DFT results

[HSE06] an adatom of Ge on free-standing monolayer 2H-MoSe2 (remark: such sites, shapes and spins missed their lab check): Ge atom height h relative to the outer atomic plane of the sheet at charge +1 = 1.94 Å, net atomic charge of Ge from Bader analysis, charge state +1 = 0.60 e, spin magnetic moment per supercell, charge state 0 = 2 Bohr magnetons, Ge–Se bond length to the nearest neighbor (q = 0) = 2.45 Å, Ge atom height h relative to the outer atomic plane of the sheet at charge 0 = 2.43 Å, net atomic charge of Ge from Bader analysis, charge state 0 = 0.19 e